formula  system  method  remark  ⁶⁷Zn isotropic hyperfine parameter A<sub>iso</sub> [MHz]  smallest-magnitude ⁶⁷Zn A-tensor principal component [MHz]  ⁶⁷Zn hyperfine principal value (intermediate in magnitude) [MHz]  ⁶⁷Zn hyperfine tensor eigenvalue of greatest magnitude [MHz]
a-InGaZnO (In:Ga:Zn = 4:2:3)  Zn atom (neighbours O at 1.94, 1.95, 1.98 and 2.35 Å; nearest metal Ga at 2.87 Å; 1.92 Å from the defect) at an O vacancy with one H 3.1 Å away (charge 0; as H on metal; the missing O was bonded to 1 In, 1 Ga and 2 Zn; the metals nearest to the vacant site are Zn at 1.9 Å, In at 2.2 Å, In at 2.4 Å, Ga at 2.7 Å and Ga at 3.4 Å)  r2SCAN  not checked against measurements; a learned potential made the glass; it may ionize in a larger cell; the isotropic part lacks core polarization; this form is never the stable one in HSE06  75.8  72.3  73.4  81.8
a-InGaZnO (In:Ga:Zn = 5:1:6)  Zn atom (neighbours O at 1.90, 1.98 and 2.01 Å; nearest metal Zn at 2.72 Å; 1.9 Å from the defect) with the most spin in its sphere at an O vacancy with one H 4.0 Å away (charge 0; as H on metal; the missing O was bonded to 4 Zn; the metals nearest to the vacant site are Zn at 1.7 Å, Zn at 1.9 Å, Zn at 2.0 Å, In at 2.5 Å and Zn at 3.2 Å)  LAK on r²SCAN geometries  not checked against measurements; a learned potential made the glass; it may ionize in a larger cell; the isotropic part lacks core polarization; this form is never the stable one in HSE06  257  246  248  279